Within PBE, Co<sub>2</sub>Au<sub>2</sub>In<sub>3</sub>Al<sub>3</sub> [Pm, no. 6] ((001) biaxial strain, ε = -1.2%) is found to have a length of lattice vector a of 5.306 Å, a cell length b of 4.271 Å, a c-axis lattice parameter of 7.877 Å, a crystallographic density D<sub>x</sub> of 8.718 g/cm^3, a mean nearest-neighbour (NN) spacing of 2.548 Å and a shortest center-to-vertex distance in the Al coordination polyhedron of 2.412 Å.